tetragonal Mg5S4Te (I-4m2, #119), +1.5% biaxial strain parallel to (001) by DFT (r2SCAN) (remark: without LO-TO splitting) => highest-frequency Γ mode without LO–TO splitting 379 1/cm